| Compound | Theory | Remark | Result |
|---|---|---|---|
| the reaction SiCl3* → SiCl2* + Cl* on Ru(0001) | r2SCAN+rVV10//rev-vdW-DF2 | the same calculation in rev-vdW-DF2 missed its lab check | activation barrier from the adsorbed reactant 0.17 eV |
| CH3N(CH)NH2(a) → CH3NCH(a) + NH2(a) on the rhodium (111) surface | r2SCAN+rVV10//rev-vdW-DF2 | the same calculation in rev-vdW-DF2 missed its lab check; the slab's lower magnetic state isn't used | activation barrier from the adsorbed reactant 0.31 eV |
| the reaction SiClF* → SiCl* + F* on Si-terminated Mo3Si(110) | RPBE//rev-vdW-DF2 | - | activation barrier from the adsorbed reactant 0.56 eV |
| Al(C2H5)Cl2* dissociation to Al(C2H5)Cl* + Cl* on the NiAl(110) surface exposing both Al and Ni | optB88-vdW//rev-vdW-DF2 | the same calculation in rev-vdW-DF2 missed its lab check; the saddle has no imaginary mode on a rigid slab | activation barrier from the adsorbed reactant 0.43 eV; energy of the transition state relative to the gas-phase reactant -1.26 eV |
| reaction cyclo[C(CH2CH3)(Si)CHCHCHCH]* → (EtCp)* + Si* on Ni/Si-terminated NiSi(111) | RPBE//rev-vdW-DF2 | - | activation barrier from the adsorbed reactant 0.13 eV |
| reaction Mo(N(CH3)2)3* → Mo(N(CH3)2)2* + N(CH3)2* on Si-terminated tetragonal MoSi2(112) | rev-vdW-DF2 | this method missed its lab check; the surface itself rearranges; the barrier may be too low, as DFT didn't follow the whole path | activation barrier from the adsorbed reactant 0.66 eV |
| bond scission of adsorbed MoO(CH3)Cl2 that gives Mo(CH3)Cl2* and O* on molybdenum (110) | rev-vdW-DF2 | this method missed its lab check; a bond is so stretched that an adsorbate may be little more than its pieces; an earlier saddle may be higher; further bonds break past the saddle | activation barrier from the adsorbed reactant 0.14 eV |
| decomposition of adsorbed Ta(NH3)I to adsorbed Ta(NH2)I and adsorbed H on the nitrogen-terminated (10-11) face of ε-TaN | optB88-vdW//rev-vdW-DF2 | the same calculation in rev-vdW-DF2 missed its lab check; the barrier may be too low, as DFT didn't follow the whole path | activation barrier from the adsorbed reactant 0.66 eV |